DFT results

PET-MAD-S 1.6 (machine-learned potential) gives anti-CdI2-type dititanium oxide (P-3m1) an atomic volume of 12.2 Å3/atom.